Computed values

When the (11-20) surface of FrLuS2 (P63/mmc) (7.9 Å film) is calculated with HSE06, the calculated band gap is 3.14 eV. When the (100) surface plane of Al$_{6}$AsSb$_{5}$ (C2) (thickness t = 12.9 Å) is calculated with PBEsol, the ionization potential is 4.93 eV.